First-principles data

When GeSe2 (Fdd2) is calculated with PET-MAD-S 1.6+D3(BJ) (machine-learned potential), the volume is 29.1 A^3/atom.
When the (010) surface of monoclinic KO3Cl (P21/m) (11.2 Å film) is calculated with PBEsol, the ionization energy is 6.79 eV.
We ran PBEsol on Ba2BiNbO6 (I4/m) and found that its ε_∞ (isotropic average) is 6.048, its long-wavelength refractive index n_∞ averaged over polarisation directions is 2.459 and its extraordinary minus ordinary refractive index is 0.008.
When a (11-20)-oriented surface of tin silicide (SnSi2) (P3m1) (hydrogen-terminated film, 6.2 Å thick) is calculated with PBE (remark: doubtful: it includes the strain energy of another functional's geometry), the γ (relative to bulk and molecular H2) is 0.064 J m⁻².